DFT results

Ba2CrN3 (No. 64); HSE; theoretical least direct gap 1.13 eV
Rb3NdTm2Te6 (No. 12); HSE (remark: 4f levels left out); theoretical least direct gap 2.60 eV
WBrCl3 (No. 2); HSE; theoretical least direct gap 1.18 eV
C16H16N2O5Zn (P-1); HSE; theoretical least direct gap 4.72 eV; theoretical band gap with spin-orbit coupling 4.70 eV
Zn3(VO)2(PO4)4 (Fmm2); r²SCAN; theoretical least direct gap 1.78 eV
C6H12PON3 (No. 160); HSE; theoretical least direct gap 5.59 eV; theoretical band gap with spin-orbit coupling 5.44 eV
Rb3Ca2PaSe6 (No. 12); HSE; theoretical least direct gap 3.07 eV; theoretical band gap with spin-orbit coupling 2.90 eV; theoretical least direct gap with spin-orbit coupling 2.93 eV
LiTl3Pu2S6 (No. 12); HSE; theoretical least direct gap 1.31 eV
Ba2MgBr6 (No. 14); HSE; theoretical least direct gap 5.71 eV; theoretical band gap with spin-orbit coupling 5.56 eV; theoretical least direct gap with spin-orbit coupling 5.56 eV
PbScPuO6 (No. 163); r2SCAN+U; theoretical least direct gap 1.59 eV; theoretical band gap with spin-orbit coupling 1.32 eV
La2MgSnO6 (R-3); HSE; theoretical least direct gap 6.10 eV; theoretical band gap with spin-orbit coupling 5.99 eV; theoretical least direct gap with spin-orbit coupling 6.09 eV
CeCoCr2O8 (No. 8); HSE; theoretical least direct gap 1.84 eV
NaLi3Np2Se6 (No. 12); HSE; theoretical least direct gap 1.60 eV
Li2CrTiSe4 (No. 10); HSE; theoretical least direct gap 1.11 eV
Cs3Ag2HgF9 (P-3m1); HSE; theoretical least direct gap 0.24 eV
TlTaOBr2Cl2 (No. 5); HSE; theoretical least direct gap 3.16 eV; theoretical band gap with spin-orbit coupling 2.64 eV; theoretical least direct gap with spin-orbit coupling 3.05 eV
BaAg6Te4 (No. 8); HSE; theoretical least direct gap 0.65 eV; theoretical band gap with spin-orbit coupling 0.53 eV; theoretical least direct gap with spin-orbit coupling 0.53 eV
Ga2AlSb3 (No. 119); HSE; theoretical least direct gap 1.18 eV; theoretical band gap with spin-orbit coupling 0.95 eV; theoretical least direct gap with spin-orbit coupling 0.95 eV
Fr2SnCl4 (I4/mmm); r2SCAN+rVV10; theoretical least direct gap 1.61 eV; theoretical band gap with spin-orbit coupling 1.43 eV; theoretical least direct gap with spin-orbit coupling 1.43 eV
Ca4SnTe5 (No. 139); HSE; theoretical least direct gap 1.01 eV; theoretical band gap with spin-orbit coupling 0.87 eV; theoretical least direct gap with spin-orbit coupling 0.87 eV
EuAgP4O12 (No. 14); HSE; theoretical least direct gap 2.28 eV
CaLaFeWO6 (No. 1); HSE; theoretical least direct gap 1.43 eV
Na3LiAt4 (Cmmm); HSE; theoretical least direct gap 3.44 eV; theoretical band gap with spin-orbit coupling 2.44 eV; theoretical least direct gap with spin-orbit coupling 2.44 eV
PdInF6 (No. 2); HSE; theoretical least direct gap 2.56 eV